DD-PBE0 on HSE06 geometries gives C on O's site next to Ge on Si's site in α-quartz SiO2 [P3221] (charge 0, spin 1, about C1 symmetry, nucleus: O with 2 Si at 1.61 to 1.62 Å, 2.75 Å from the atom with the most spin) an isotropic ¹⁷O hyperfine constant A$_{iso}$ of -12.2 MHz, an anisotropic ¹⁷O hyperfine coupling constant b (A∥ = a + 2b) of -2.03 MHz, an electric quadrupole interaction constant eQV_zz/h of O-17 of -5.23 MHz and a Voronoi spin population of the atom of 0.030 electrons.
hybrid DFT (HSE06) gives an O vacancy paired with an In atom occupying a Hf lattice site in monoclinic hafnium(IV) oxide [P2$_{1}$/c, monoclinic] (charge +2, spin 1/2, on the O site with 3 Hf at a mean 2.08 Å, about C1 symmetry, nucleus: O with 2 Hf at 2.03 to 2.16 Å and 1 In at 2.12 Å, 2.67 Å from the atom with the most spin) an isotropic ¹⁷O hyperfine constant A$_{iso}$ of -10.8 MHz, an anisotropic ¹⁷O hyperfine coupling constant b (A∥ = a + 2b) of -10.8 MHz, an electric quadrupole interaction constant eQV_zz/h of O-17 of -3.13 MHz, a η of 0.74, a Voronoi spin population of the atom of 0.059 electrons and a s-orbital spin population in the atom's PAW sphere of 0.002 electrons.